Simulation summary

Crystal	Space group	Theory	Result
ZnSmPO	R$\bar{3}$m, #166	r2SCAN meta-GGA	electric field gradient V$_{zz}$ at Zn 3.08 ×10²¹ V/m²; (V$_{xx}$ − V$_{yy}$)/V$_{zz}$ at the Zn site 0.00; abs(C$_{Q}$) for Zn 9.10 MHz; max. NQR freq. (Zn) 2.73 MHz; electric field gradient V$_{zz}$ at P 0.007 ×10²¹ V/m²; (V$_{xx}$ − V$_{yy}$)/V$_{zz}$ at the P site 0.00
Pd$_{3}$CaF$_{9}$	Cc, #9	r2SCAN meta-GGA	first-neighbor distance r(Pd–F) 1.95 Å; first-neighbor distance r(Ca–F) 2.17 Å
Cu$_{15}$Rh$_{2}$Y$_{2}$	R$\bar{3}$m, #166	r2SCAN meta-GGA	width of the hyperbolic region 0.00 eV; absorptive part ε$_{2}$ of the interband dielectric function averaged from 800 to 2500 nm 56
PZO	Pba2, #32	r2SCAN meta-GGA	Pb 6s orbital occupancy per atom 1.8; VBM-referenced center of mass of the occupied Pb 6s partial DOS -5.46 eV; Pb 6p orbital occupancy per atom 0.9; VBM-referenced center of mass of the occupied Pb 6p partial DOS -2.69 eV; Zr 4d orbital occupancy per atom 1.8; VBM-referenced center of mass of the occupied Zr 4d partial DOS -3.14 eV